First-principles data

Calculations on the (112) face of Fe5B3 (I4/mcm, No. 140) with r²SCAN yield a surface formation energy of 2.70 J m-2. Calculations on the (211) face of AgInSnS4 (Imma, No. 74) with r²SCAN yield a surface formation energy of 0.46 J m-2.